DFT results

Mo1 Se1 Te1 (P6̄m2, no. 187) by PBE+D3(BJ) (remark: doubtful) → electron effective mass m* 0.47 m_0
aluminum nitride (AlN) by LDA → electron effective mass m* 0.30 m_0
Cd1 Se1 Te1 Zn1 (Pmm2, no. 25), 3/3 SL by PBE+D3(BJ) → electron effective mass m* 0.06 m_0
zinc oxide (ZnO) by PBEsol+D3(BJ) → electron effective mass m* 0.12 m_0 [observed: electron mass = 0.24 m_e (298 K)]
Na2 S3 Sb2 Te1 (Cm, no. 8) by LDA → electron effective mass m* 0.20 m_0
I1 Mg1 P1 Zn1 (Pm, no. 6), 1/1 SL by GGA-PBEsol → electron effective mass m* 0.19 m_0
ordered Al₀.₅Ga₀.₅N (P3m1, no. 156), 1/1 SL by LDA → electron effective mass m* 0.23 m_0
ordered Ga₀.₅Al₀.₅As (P3m1, no. 156) by GLLB-SC → electron effective mass m* 0.09 m_0
indium gallium aluminum oxide (InGa₂AlO₆) (R3, no. 146) by LDA → electron effective mass m* 0.26 m_0
barium titanium oxide (BaTiO₃) (Amm2, no. 38) by GGA-PBEsol → electron effective mass m* 0.68 m_0 [observed: BaTiO3 (phase not stated): electron mass = 10 m_e (smallest effective mass, slightly oxygen-deficient)]
As1 Mg3 P1 (Cmme, no. 67), 1/1 SL by GGA-PBEsol → electron effective mass m* 0.28 m_0
Ge1 Li1 Mg1 Na1 O4 (C2/m, no. 12), 2/2 SL by GGA-PBEsol → electron effective mass m* 0.37 m_0
lanthanum silver oxide (LaAgO₂) (R3̄m, no. 166) by r²SCAN → electron effective mass m* 0.77 m_0
ordered MoS₁.₅Se₀.₅ (P3m1, no. 156) by GFN1-xTB (tight binding) (remark: doubtful: it relaxed to a cell whose proportions differ from the given one's by over 8%) → electron effective mass m* 0.81 m_0
ScInN2 (P3m1), 1 + 1 superlattice by GGA-PBEsol → electron effective mass m* 0.20 m_0
Al4 As1 Bi2 Sb1 (P4̄m2, no. 115), 1/1 SL by GGA-PBEsol → electron effective mass m* 0.03 m_0
SnGe3S2TeSe (Pm), 1 + 1 superlattice by rev-vdW-DF2 → electron effective mass m* 0.36 m_0
ordered Ta₀.₅Nb₀.₅N (Imm2, no. 44), 1/1 SL by GGA-PBEsol → electron effective mass m* 0.45 m_0
Br4 Cl1 Cs2 I1 Sn2 (P4/mmm, no. 123), 2/2 SL by MS2 → electron effective mass m* 0.14 m_0
Br6 Cs2 Ge1 Sn1 (P4/mmm, no. 123), 1/1 SL by LAK → electron effective mass m* 0.15 m_0
defect chalcopyrite CdAl₂S₄ (I4̄, no. 82) by GGA-PBEsol → electron effective mass m* 0.25 m_0
Bi1 Li1 O6 Sn1 Ti1 (R3, no. 146), 1/1 SL by LDA → electron effective mass m* 0.83 m_0
cesium cadmium bromide (CsCdBr₃) (P6₃/mmc, no. 194) by LAK → electron effective mass m* 0.35 m_0
cubic perovskite LaScO3 (Pm-3m) by r²SCAN → electron effective mass m* 0.76 m_0